Calculated properties

We ran DD-PBE0 on HSE06 geometries on a N–Mg defect pair (NO–MgIn) in bixbyite In2O3 [Ia-3] (charge +2, spin 1, on the In site with 6 O at a mean 2.19 Å, about C1 symmetry, nucleus: In with 5 O at 2.07 to 2.19 Å, 3.07 Å from the atom with the most spin) (remark: the isotropic part lacks core polarization) and found that its isotropic part of the ¹¹⁵In hyperfine interaction is -9.54 MHz and its axial component of the ¹¹⁵In hyperfine tensor, (A∥ − a_iso)/2 is 0.59 MHz.